Simulation summary

compound & symmetry & method & remark & energy of mixing from TaNbO4 and TaWO4 in the Pmmm structure [meV/atom] \\
\hline
Ta2NbWO8 & Pmmm & r2SCAN meta-GGA & doubtful: the cell and its end members may not have kept one structure & 6.657 \\